DFT results

Si30C10O55H30 model of organosilicate glass (SiCOH) with a methyl-to-silicon ratio of 1:3, one Kr atom, saddle point at a single cell's diffusion bottleneck, whose center is 1.23 Å from the closest atom of the guest-free glass, closest contact d(Kr–H) = 2.73 Å by r2SCAN+rVV10 (remark: the glass is a bond-switching model) => harmonic wavenumber of the guest with the glass held still (highest mode) 120 cm-1, harmonic wavenumber of the guest with the glass held still (2nd highest mode) 60 cm-1
bare Mo(110), bis(cyclopentadienyl)dihydridomolybdenum adsorbed on a full inhibitor layer of acetic acid (bound by AcOH → C2H3O* + O* + ½ H2; 3.9 per nm²), 1.54 nm² cell, gas at 10 Pa by transition-state theory on r2SCAN+rVV10 (remark: not checked against measurements; with estimated vibrations) => log10 of the equilibrium fractional coverage by the intact molecule, ignoring reactions (250 °C) -11.5
gaseous Sn(vinyl)⁻, triplet, anion of: vinyltin by B2GP-PLYP-D3(BJ)//ωB97X-D3(BJ) (remark: the singlet is spin-contaminated, so the true gap is probably about twice this) => electronic energy of the singlet relative to the triplet 0.21 eV
clean (110) facet of W, reaction C5HF6O2* + H2O → Hhfac + OH* at a full inhibitor layer of hexafluoroacetylacetone (enol) (bound by Hhfac → C5HO2F6* + ½ H2; 2.0 per nm²), surface cell area 1.48 nm², p = 10 Pa by transition-state theory on r2SCAN+rVV10 (remark: this method missed its lab check on layers' densities and losses) => Arrhenius activation energy of the reaction from the adsorbed state (250 °C) 0.53 eV, log10 of the prefactor of the reaction from the adsorbed state in s⁻¹ (250 °C) 12.4, log10 of the rate constant of the reaction from the adsorbed state in s⁻¹ (250 °C) 7.3, log10 of the reverse rate constant in s⁻¹ (250 °C) 12.0, Arrhenius activation energy of desorption of the gaseous product (250 °C) 3.67 eV, log10 of the prefactor of desorption of the gaseous product in s⁻¹ (250 °C) 20.3
amorphous In-Ga-Zn-O (In:Ga:Zn = 5:1:3), O atom (bonded to 2 In and 2 Zn; 2.69 Å from the defect) at an O vacancy holding two H (charge +2; as one H on metal and a hydroxyl; the missing O was bonded to 2 In and 1 Zn; nearest metals In at 2.0 Å, In at 2.1 Å, Zn at 2.3 Å, In at 3.2 Å and Zn at 3.3 Å) by HSE06 on r2SCAN geometries (remark: such values missed their lab check; a learned potential made the glass) => quadrupole coupling C_Q of ¹⁷O 3.59 MHz
gaseous Zn(OH)(Me-amd), name: (N,N'-dimethylacetamidinato)(hydroxo)zinc by ωB97M-V//ωB97X-D3(BJ) (remark: the ion is at best metastable) => Zn 4s share of the extra electron's orbital in the relaxed anion 45 %, O 2p share of the extra electron's orbital in the relaxed anion 7 %, N 2p share of the extra electron's orbital in the relaxed anion 6 %, share of the extra electron's orbital in the relaxed anion that lies outside the free atoms' occupied shells 35 %, root-mean-square radius of the extra electron's orbital in the relaxed anion 2.4 Å
Pt(111) without adsorbates, one impact of a neutral 14.3 eV Xe atom, incident angle 45° (0° = normal), undeflected path 1.34 Å from one Pt and 1.03 Å from a second, both in the top layer, sample at 0 K, depths referenced to the topmost host atom, negative outward by r2SCAN molecular dynamics (remark: one trajectory, not a mean) => kinetic energy of the slab (at 1.3 fs) 0.00 eV, kinetic energy of the slab (at 16.5 fs) 0.00 eV, kinetic energy of the slab (at 30.6 fs) 0.00 eV, kinetic energy of the slab (at 44.7 fs) 0.00 eV, kinetic energy of the slab (at 59 fs) 0.01 eV, kinetic energy of the slab (at 73.6 fs) 0.05 eV
MgCp2 adsorbed on α-cristobalite SiO2(101) with 2.4 OSiMe3 and 2.4 OH per nm², molecular adsorption, coverage 0.61 nm⁻² by r2SCAN+rVV10 (remark: one of several forms of this termination) => shortest nonbonded distance from adsorbate H to surface H 2.33 Å, largest change in Mg-C bond length on adsorption 0.011 Å
SiCl2N(CH3)2* → N(CH3)2* + SiCl2* on Ni-terminated δ-Ni2Si(100) (b < a < c) by r2SCAN+rVV10//rev-vdW-DF2 (remark: not checked against measurements) => reaction energy (each species adsorbed separately) 0.28 eV
amorphous In-Ga-Zn-O (In:Ga:Zn = 3:1:1), Ga atom (neighbours O at 1.83, 1.83 and 1.92 Å; nearest metal In at 3.05 Å; 1.63 Å from the defect) with the most spin in its sphere at an O vacancy (charge +1; the missing O was bonded to 2 In, 1 Ga and 1 Zn; nearest metals Ga at 1.6 Å, In at 2.2 Å, In at 2.3 Å, Zn at 2.6 Å and Ga at 3.2 Å) by LAK on r2SCAN geometries (remark: a learned potential made the glass; the structure isn't a minimum in HSE06; it may ionize in a larger cell; this form is never the stable one in HSE06) => net s spin on the atom (in its PAW sphere) 0.119 electrons, net p spin on the atom (in its PAW sphere) 0.103 electrons, net d spin on the atom (in its PAW sphere) 0.001 electrons
free pair of neutral beryllium and titanium atoms, lowest-energy electronic solution found by scalar-relativistic r2SCAN => highest occupied orbital energy (1.3 Å apart) -4.81 eV, highest occupied orbital energy (1.4 Å apart) -4.76 eV, highest occupied orbital energy (1.5 Å apart) -3.54 eV, highest occupied orbital energy (1.6 Å apart) -3.46 eV, highest occupied orbital energy (1.8 Å apart) -3.45 eV, highest occupied orbital energy (2 Å apart) -3.61 eV
gas-phase reaction Al(C2H5)Cl2 → Al(C2H5)Cl + Cl by a collision-limit estimate on CCSD(T)//PBE0-D3(BJ) with Lindemann falloff (remark: not checked against measurements) => log10 of an upper bound on the rate constant in s⁻¹ (300 °C, in 100 Pa of N2) -27.8
reaction Ru(dmbd)(CO)3* → Ru(CH3C(CH)C(CH2)CH3)(CO)3* + H* on Ru(10-11), dmbd: 2,3-dimethylbutadiene by r2SCAN+rVV10//rev-vdW-DF2 (remark: this method puts whole depositions too far uphill) => reaction energy (each species adsorbed separately) -0.51 eV
the gas-phase dissociation SnCl3(OSiH3)⁺ → SnCl3 + SiH3O⁺ (rearranged) by ωB97M-V//ωB97X-D3(BJ) (remark: not checked against measurements; the ion is at best metastable) => dissociation energy at 0 K -0.62 eV
non-crystalline SiCN hydrogenated to 39 at.% H (cell formula Si36N22C28H54), reaction Si-N + H2O → Si-OH + H-N of one molecule with one Si-N bond, one bond picked for low ETS, r = 1.77 Å, attacked Si coordination: 2 N + 2 C, leaving N coordination: 1 H + 2 Si at 116°/118° to the bond by rev-vdW-DF2 on r2SCAN+rVV10 geometries (remark: not checked against measurements; the glass is a bond-switching model) => energy of the molecule beside the bond before it reacts (relative to the free gas and the empty glass) -0.41 eV
dissociative electron attachment to gas-phase CoI2 yielding I⁻ and CoI by CCSD(T)//ωB97X-D3(BJ) (remark: not checked against measurements) => thermochemical threshold energy at 0 K 0.05 eV
Sb_Nb in NbSi2(10-12) (Si-terminated, site depth 1.2 Å), optimized geometry has Sb off its nominal site by BEEF-vdW on rescaled rev-vdW-DF2 geometries (remark: the same calculation in rev-vdW-DF2 missed its lab check on pure metals; reference state: metastable, as a structure with a displaced host atom lies lower) => segregation energy (from the like site 4.1 Å deep, negative if this site is favored) -3.23 eV
Ruddlesden-Popper phase Sr2TiO4, epitaxial (001) film at +0.5% misfit strain, I4/mmm symmetry, axes referred to the undistorted Ruddlesden-Popper cell, a ≤ b by DFT (LDA) (remark: not checked against measurements) => lattice constant a 3.854 Å, lattice constant b 3.854 Å, lattice constant c 12.338 Å, volume per formula unit 91.61 Å³, mean bond angle at the anions that join octahedra 180.0 degrees
initially bare Si0.5Ge0.5(100), with buckled dimers (p(2×2)), after adsorbing 4.9 F per nm², removal of one surface atom as GeF4(g), in-plane supercell area: 1.23 nm2 by RPBE//r2SCAN+rVV10 (remark: not checked against measurements; a rebuilt layer, which a real surface needn't reach; an upper bound; one random arrangement of the alloy) => removal energy (at the easiest site found, with any ligands taken from the surface) 6.84 eV
uncovered (111) face of copper, surface Cu atom (bonded to 9 Cu, and to P of the adsorbate; 0.1 Å above the adsorbate-free surface's top heavy atom) beside intact adsorbed PCl3, adsorbed at a surface density of 1.14 × 10¹⁴ per cm² by PBEsol ΔSCF on r2SCAN+rVV10 geometries (remark: its lab check passed, but had no case like this; at best metastable, as a reacted form is lower) => core-level Cu 2p3/2 binding energy (from the Fermi level, calibrated to one measured line) 933.28 eV, core-level Cu 2p3/2 binding-energy shift (relative to the substrate's own line) 0.47 eV
EI fragmentation Ni(CO)2(N2) + e⁻ → [N2]⁺ + Ni(CO)2 + 2e⁻ (gas phase) by ωB97M-V//ωB97X-D3(BJ) (remark: not checked against measurements) => thermochemical threshold energy at 0 K 16.46 eV
Al5Br2La4 (Cmmm, #65), DFT-r2SCAN optimised structure, c0 < a0 < b0 by PBEsol + Boltzmann transport with a constant mean free path (remark: the same calculation in r2SCAN missed its lab check; so anisotropic that a polycrystal's value can lie far from the mean) => apparent carrier density from the size of the mean Hall coefficient at 295 K 1.74 ×10²² cm⁻³, Hall mobility at 295 K per nm of mean free path 0.794 cm²/(V s)
O atom loss from gaseous NbOBr to form NbBr by ωB97M-V//ωB97X-D3(BJ) (remark: not checked against measurements) => bond dissociation energy at 0 K 7.42 eV
3C-SiC (F-43m), La on C's site, with the pure elements as reservoirs by r2SCAN with HSE06 band edges (remark: not converged with the cell's size; an unsure finite-size correction; not checked against measurements) => formation energy with Fermi level in mid gap 10.28 eV, most stable charge with Fermi level in mid gap 2 e
gas-phase dissociative electron attachment e⁻ + c-C2H4O → C2H3O⁻ (SMILES [CH]1CO1) + H, parent molecule: ethylene oxide by PBE0-D3(BJ)//ωB97X-D3(BJ) (remark: not checked against measurements) => thermochemical threshold energy at 0 K 3.96 eV
monoclinic hafnium oxide (P21/c, #14), N_O-Mg_Hf pair, charge 0, at a 3-fold site of O, C1 symmetry, local vibrational mode: the only one, mainly a stretch of O-N by DFT-r2SCAN => share of the mode's kinetic energy (on the defect's N) 0.55, share of the mode's kinetic energy (on an O 1.39 Å from the defect's N) 0.44
zinc-blende GaAs (F-43m), N on As's site next to interstitial H, in its lowest form at each charge by DFT-HSE06 => transition level above valence band (+1/0) 1.01 eV, pressure coefficient of the transition level's height above the valence band (+1/0) -14 meV/GPa, pressure coefficient of the transition level's depth below the conduction band (+1/0) 132 meV/GPa
yttrium-doped wurtzite AlN (33.3% of cation sites), (0001) film, biaxial strain ε = +2%, one quasi-random cation arrangement in an Al32Y16N48 cell by r2SCAN+rVV10 (remark: not checked against measurements) => longitudinal sound speed along c at open circuit 7.92 km/s
model native oxide of W: a-WO3, 4.1 OH nm⁻², reaction O-H* + SiMe3(NMe2) → O-SiMe3* + HNMe2 (SiMe3(NMe2) = (dimethylamino)trimethylsilane), surface cell area 1.46 nm², p = 10 Pa by transition-state theory on ωB97M-V//r2SCAN+rVV10 (remark: r2SCAN+rVV10 missed its lab check on sticking probabilities; a higher saddle may lie on the way; a lower path may exist; no saddle was found; one patch of a glass that a learned potential made; with estimated vibrations) => log10 of the reaction probability per collision (250 °C) 0.0
CH2CHCH on the mixed aluminum/rhodium-terminated RhAl (110) surface by rev-vdW-DF2 => net Bader charge on the adsorbate -0.89 e, work function change on adsorption (one adsorbate per 1.01 nm²) -0.51 eV, highest harmonic wavenumber of the adsorbate 3018 cm-1
uncovered (111) face of iridium, I atom (bonded to Hf, and to Ir of the surface; one of 3 alike) of intact adsorbed HfI4, adsorbed at a surface density of 0.98 × 10¹⁴ per cm² by RPBE ΔSCF on r2SCAN+rVV10 geometries (remark: its lab check passed, but had no case like this; partly dissociated, with a bond stretched by over 18%; at best metastable, as a reacted form is lower) => core-level I 3d5/2 binding energy (from the Fermi level, calibrated to one measured line) 619.62 eV
self-trapped hole center in the peroxide configuration (q = +2) in a low-density (5.24 g/cm³) a-InGaZnO4 model, on atoms within a few Å of an O site at the VBM, initial O–In bond lengths 2.06, 2.08 and 2.09 Å, EF at the CBM, relative to the pristine film by HISS (remark: a learned potential made the glass; not checked against measurements, and a related check on crystals missed; one site in one model; includes a lasting rearrangement of the glass) => formation energy (charge +2) 4.21 eV